LiNbO3-type ZnSnO3 [R3c] was studied in PBEsol, where its average electron effective mass equals 0.19 m₀.